1. zinc-blende InP, In interstitial, charge +2, spin 1/2, about Td symmetry, nucleus: P with 4 In at 2.55 Å, 10.55 Å from the atom with the most spin, mean of 12 alike: r²SCAN on HSE06 geometries (remark: the isotropic part lacks core polarization) isotropic ³¹P hyperfine coupling a 8.52 MHz, axial ³¹P hyperfine coupling b (A∥ = a + 2b) 0.99 MHz
2. bare C54-TiSi2(001), C atom (bonded to 3 H and C) of intact adsorbed EtOH, coverage 0.64 per nm²: PBEsol ΔSCF on r²SCAN+rVV10 geometries (remark: its lab check passed, but had no case like this; the thin slab distorts; the surface is metastable, as it has a lower form; the hole is probably overscreened in this small cell) core-level C 1s binding energy (from the Fermi level, calibrated to one measured line) 286.03 eV
3. a-SiO2 slab with 4.1 surface OH per nm², reaction OH* + MeSO3H → O3SMe* + H2O (MeSO3H = methanesulfonic acid), 1.45 nm² cell, gas at 10 Pa: transition-state theory on HSE06-D3(BJ)//r²SCAN+rVV10 (remark: r2SCAN+rVV10 missed its lab check on sticking probabilities; one patch of a glass that a learned potential made; the slab has a lower form) log10 of the net rate per site in s⁻¹, ignoring competing reactions (150 °C) 2.8, log10 of the net rate per site in s⁻¹, ignoring competing reactions (250 °C) 2.6, log10 of the net rate per site in s⁻¹, ignoring competing reactions (350 °C) 1.7, log10 of the net rate per site in s⁻¹, ignoring competing reactions (450 °C) 1.0
4. diamond cubic Si, pair made of a substitutional B dopant and a substitutional Se dopant, charge +1, C3v symmetry, local vibrational mode: the only one, 2-fold degenerate: r2SCAN harmonic wavenumber 663 cm-1, harmonic wavenumber (64-site cell) 672 cm-1, harmonic wavenumber (¹⁰B in place of ¹¹B at the defect's B) 689 cm-1
5. a-Ta2O5 slab with 4.7 surface OH per nm², reaction OH* + BuSH → SBu* + H2O (BuSH = butanethiol), 1.27 nm² cell, gas at 10 Pa: transition-state theory on r²SCAN+rVV10 (remark: this method missed its lab check on sticking probabilities; a lower path may exist; one patch of a glass that a learned potential made; the slab has a lower form) Arrhenius activation energy of the reaction from the adsorbed state (250 °C) 1.01 eV, log10 of the prefactor of the reaction from the adsorbed state in s⁻¹ (250 °C) 12.3, log10 of the rate constant of the reaction from the adsorbed state in s⁻¹ (250 °C) 2.5, log10 of the reverse rate constant in s⁻¹ (250 °C) 7.2, log10 of the reaction probability per collision (250 °C) -4.7
6. gas-phase dissociation SnCl3(OSiMe3)⁺ → SnCl3 + OSiMe3⁺ (rearranged): ωB97M-V//ωB97X-D3(BJ) (remark: not checked against measurements) dissociation energy at 0 K 0.50 eV
7. wurtzite-type ZnO with cadmium substituted on 16.7% of the cation sites, stress-free, one quasi-random Zn40Cd8O48 cell, uniform polarization reversal through the layered hexagonal structure: LDA (remark: not checked against measurements) switching barrier 117.6 meV per formula unit, energy of the reversed state relative to the start, with the dopants left in place 0.4 meV per formula unit, spontaneous polarization (half the charge switched along c) 84.3 μC/cm²
8. gas-phase electron-impact dissociative ionization e + Ga(OH)3 → Ga(OH)2⁺ + OH + 2e: PBE0-D3(BJ)//ωB97X-D3(BJ) (remark: not checked against measurements) thermochemical threshold energy at 0 K 11.97 eV
9. the gas-phase dissociative electron attachment e⁻ + ZrF3Cl → ZrF2Cl⁻ + F: PBE0-D3(BJ)//ωB97X-D3(BJ) (remark: not checked against measurements) thermochemical threshold energy at 0 K 5.49 eV
10. HfSiO4 (I41/amd), vacancy of Hf, net spin 0 μB at charge -2 and 1 μB at charge -3: r2SCAN (remark: a lower electronic state was found; one charge is never the lowest (negative U); less sure for a partly filled level; such energies were too low in their lab check) vertical emission energy if radiative (electron capture at charge -2) 0.34 eV, vertical photoionization energy (electron release from charge -3) 5.64 eV, vertical emission energy if radiative (hole capture at charge -3) 0.36 eV, vertical photoionization energy (hole release from charge -2) 5.65 eV
11. Ni atom adsorbed on free-standing graphene containing a divacancy with 4 N-for-C substitutions around its edge, where it lands, in a periodic sheet of 70 atoms: r²SCAN+rVV10 work function (on the atom's side) 4.21 eV
12. the gas-phase reaction Fe(CO)4(NMe3) → Fe(CO)3(NMe3) + CO: ωB97M(2)//PBE0-D3(BJ) (remark: this method missed its lab check; far from the other functionals; a ground state's spin is unsure) bond dissociation enthalpy at 298 K 220.2 kJ/mol